Calculated properties

- SmCu6In6 (Immm): RPBE (remark: +0.85 eV on another face) E$_{ads}$(COOH) − E$_{ads}$(HCOO) (RPBE) 1.694 eV